Calculations on a B atom (in BCl2; bonded to 2 Cl, and to O of the surface) of the adsorbed product of the step BCl3 → BCl2* + Cl* on clean α-Al2O3(0001) surface (θ = 0.73 nm⁻²) with r2SCAN+rVV10 (remark: the product may have lower forms) yield a distance from B to its nearest bonded Cl neighbour of 1.75 angstrom, a d_max(B–Cl) of 1.82 angstrom, a B–O bond length to the surface of 1.33 angstrom and a perpendicular height above the outermost heavy atom of the adsorbate-free substrate of 1.6 angstrom.